Calculated properties

At the ωB97M-V//ωB97X-D3(BJ) level, loss of O⁻ from gaseous PtOCl2⁻ to give PtCl2 (remark: not checked against measurements) shows a reaction energy for dissociation at 0 K of 4.77 eV.